DFT results

Q: What does HSE06, of the electrons alone, at long wavelengths give for Tb2GaAlO6 in P21/c?
A: The birefringence δ is 0.030 and the optical refractive index is 1.972.